According to r²SCAN ΔSCF on r²SCAN+rVV10 geometries, a surface Ti atom (bonded to 8 Si, and to O of the adsorbate; level with the adsorbate-free surface's top heavy atom) beside intact adsorbed iPrOH on clean C54-TiSi2(001) slab (coverage 0.64 per nm²) (remark: its lab check passed, but had no case like this; the thin slab distorts; the surface is metastable, as it has a lower form; its calibration, in a metal, may not carry over) has a Ti 2p3/2 core-electron binding energy (CEBE) from E_F on a scale anchored to one measured line of 454.08 eV.

According to RPBE ΔSCF on r²SCAN+rVV10 geometries, a surface Ti atom (bonded to 5 N, and to N of the adsorbate; 0.1 Å below the adsorbate-free surface's top heavy atom) beside intact adsorbed Zr(NMe2)4 on bare, unpassivated (100) TiN (coverage 0.86 per nm²) (remark: its lab check passed, but had no case like this; its calibration, in a metal, may not carry over) has a Ti 2p3/2 core-electron binding energy (CEBE) from E_F on a scale anchored to one measured line of 454.65 eV.